Simulation summary

amorphous 1:1:2 indium-gallium-zinc oxide, O atom (bonded to 1 In, 1 Ga and 1 Zn; 3.61 Å from the defect) at an O vacancy (charge +2; the missing O was bonded to 4 Zn; nearest metals Zn at 1.9 Å, Zn at 2.2 Å, Zn at 2.4 Å, Zn at 2.7 Å and Zn at 2.9 Å)
functional: LAK on r2SCAN geometries
remark: such values missed their lab check; a learned potential made the glass
electric quadrupole coupling constant C_Q of the O-17 nucleus: 5.47 MHz

a single Si adatom on Ag(100)
functional: r2SCAN+rVV10
remark: this method missed its lab check on barriers
adatom migration barrier for hopping in the most favourable direction: 0.919 eV
E_a for exchange with a surface atom: 0.447 eV

ferroelectric orthorhombic ZrO2 (space group Pca21) with 1.56% of the anion sites occupied by S, zero stress, Zr32O63S supercell, homogeneous switching with the polar and spacer layers exchanging roles
functional: r2SCAN meta-GGA
remark: not checked against measurements; the saddle didn't fully converge
polarisation switching barrier: 49.3 meV per formula unit

diamond cubic silicon, gold-sulfur pair (Au_Si–S_Si), charge +1, spin 1, about C3v symmetry, nucleus: Au with 3 Si at 2.40 Å and 1 S at 2.71 Å, part of the defect and with the most spin
functional: r2SCAN on HSE06 geometries
remark: transition-metal guests' couplings missed their lab check; the ground state is unsure; the orbital term is left out, and may be large
¹⁹⁷Au isotropic hyperfine coupling constant: -57.4 MHz
b(¹⁹⁷Au) (A_∥ = A_iso + 2b): -10.5 MHz

bare Ir(111) surface, surface Ir atom (bonded to 9 Ir, and to W of the adsorbate; 0.3 Å above the adsorbate-free surface's top heavy atom) beside intact adsorbed WCl6, at a coverage of 0.98/nm²
functional: r2SCAN+rVV10
remark: at best metastable, as a reacted form is lower
minimum Ir–Ir bond length: 2.73 Å
Ir-Ir bond length (max): 2.88 Å
bond length between surface Ir and adsorbate W: 2.33 Å

InGaZnO4 (amorphous, quench rate = 3 K/ps), O atom (bonded to 2 In and 2 Ga at 1.89 to 2.25 Å), sample 6, generated by quenching, no defect introduced
functional: r2SCAN with semicore states
remark: such values missed their lab check; a learned potential made the glass
electric quadrupole coupling constant C_Q of the O-17 nucleus: -2.41 MHz

alpha-Al2O3 (R-3c), C on Al's site next to a vacancy of O, net spin 2 μB at charge -1 and 1 μB at charge -2
functional: HISS
remark: the same atoms are lower as another defect; it has rearranged away from the named sites; such values missed their lab check
Franck–Condon shift d_FC in charge state -1, from the geometry of charge state -2: 1.89 eV
Huang–Rhys factor S for relaxation in charge state -1 from the geometry of charge state -2: 24
effective vibrational quantum ħΩ at charge -1 along the generalized coordinate Q between charge states -1 and -2: 74 meV
Franck–Condon shift d_FC in charge state -2, from the geometry of charge state -1: 1.91 eV
Huang–Rhys factor S for relaxation in charge state -2 from the geometry of charge state -1: 25
effective vibrational quantum ħΩ at charge -2 along the generalized coordinate Q between charge states -1 and -2: 72 meV

protonolysis reaction RuH2F3(g) + H2(g) → RuH3F2(g) + HF(g)
functional: ωB97X-D3(BJ)
remark: a species has a lower, rearranged form; a species is a high-lying doublet, not what would really form
internuclear separation of the reacting Ru–F bond in the first reactant: 1.80 Å
Mayer bond order of the reacting Ru-F bond in the first reactant: 0.85
net charge on the Ru atom in reactant 1 by Hirshfeld partitioning: 0.71 e

rutile tin dioxide (P42/mnm, #136), nitrogen-nitrogen pair (N_O–N_O), charge +1, spin 1/2, about C1 symmetry, nucleus: O with 3 Sn at 2.06 Å, 3.73 Å from the atom with the most spin
functional: PBEsol on HSE06 geometries
remark: this charge is never the stable one
isotropic hyperfine interaction with the oxygen-17 nucleus: -9.19 MHz
¹⁷O anisotropic HFCC A_aniso (A∥ = A_iso + 2A_aniso): -4.21 MHz
eQV_zz/h at the ¹⁷O nucleus: 6.52 MHz
local spin population from Voronoi analysis: 0.025 electrons

amorphous indium-zinc oxide (1:3 In:Zn), O atom (bonded to 4 Zn; 4.00 Å from the defect) at an O vacancy (charge +2; the missing O was bonded to 4 Zn; nearest metals Zn at 1.5 Å, Zn at 1.9 Å, Zn at 2.8 Å, Zn at 2.9 Å and Zn at 3.0 Å)
functional: LAK on r2SCAN geometries
remark: such values missed their lab check; a learned potential made the glass; includes a lasting rearrangement of the glass
electric quadrupole coupling constant C_Q of the O-17 nucleus: -2.86 MHz

cleavage of the AlH–dmap bond of adsorbed AlH(dmap) on the Al-terminated (100) surface of NiAl, dmap: 1-dimethylamino-2-propoxide
functional: harmonic transition-state theory on r2SCAN+rVV10//rev-vdW-DF2
remark: the same calculation in rev-vdW-DF2 missed its lab check on barriers
base-10 logarithm of the forward reaction rate constant in s⁻¹ at 200 °C: -3.0
base-10 logarithm of the forward reaction rate constant in s⁻¹ at 300 °C: -0.2
base-10 logarithm of the forward reaction rate constant in s⁻¹ at 400 °C: 1.8
log10 of the site-normalized backward rate constant in s⁻¹ at unit coverages, 300 °C: -0.4

Si0.5Ge0.5(100), with OH on each dimer's Si and H on its Ge, on alternate sides of the row, etch step (*Ge)2(*GeH)Si(OH) + H2O(g) + H2O(g) → (*Ge)2Si(OH)2 + *GeH2 + H2O(g) (H2O breaking the Si-Ge dimer bond, with a second H2O as the proton's relay), at the Si that starts bonded to O at 1.66, Ge at 2.39, Ge at 2.39 and Ge at 2.46 Å, whose 2.46 Å bond breaks, 1.22 nm² cell
functional: r2SCAN+rVV10
remark: one random arrangement of the alloy
newly formed Si–O bond distance in the product state: 1.64 Å
newly formed Ge–H bond distance in the product state: 1.52 Å

N2H4* → 2 NH2* on Cl-precovered Mo(110) (5.3 Cl/nm²), A = 1.12 nm²
functional: harmonic transition-state theory on rev-vdW-DF2
remark: this method missed its lab check on clean surfaces' barriers; the layer rearranges into a higher form than its reference, and a lower one may exist
base-10 logarithm of the forward reaction rate constant in s⁻¹ at 200 °C: 11.1
base-10 logarithm of the forward reaction rate constant in s⁻¹ at 300 °C: 11.5
base-10 logarithm of the forward reaction rate constant in s⁻¹ at 400 °C: 11.8
log10 of the site-normalized backward rate constant in s⁻¹ at unit coverages, 300 °C: -8.9

cyclo-C(CHC)CHCHCHCH adsorbed on the Al/Ru-terminated RuAl(110) surface
functional: RPBE//rev-vdW-DF2
remark: the same calculation in rev-vdW-DF2 missed its lab check
ΔE_form (ref. CH4(g) and H2(g)): 9.02 eV

bare GaAs(110), surface Ga atom (bonded to 3 As, and to F of the adsorbate; 0.3 Å below the adsorbate-free surface's top heavy atom) beside the adsorbed product of the step WF6 → WF5* + F*, coverage 0.74 per nm²
functional: r2SCAN ΔSCF on r2SCAN+rVV10 geometries
remark: its lab check passed, but had no case like this; the product may have lower forms
Ga 2p3/2 initial-state shift vs. the substrate line: -0.55 eV

aminated monoclinic HfO2(001), with 3.8 bridging NH2 and 3.8 bridging OH per nm², O atom (bonded to N and 2 Hf of the surface) of reacted atomic O (turned into H2NO (with NH2 from the slab, on Hf)), coverage 0.95 per nm²
functional: r2SCAN on r2SCAN+rVV10 geometries
remark: the surface is metastable, as it has a lower form; other products may be lower
atoms-in-molecules (AIM) charge on O in the ground state: -0.89 e
Bader charge on core-ionised O, counting the hole's positive charge: -0.53 e
change in adsorbate Bader electron population from the ground state to the core-hole state (overestimates electron transfer): 0.64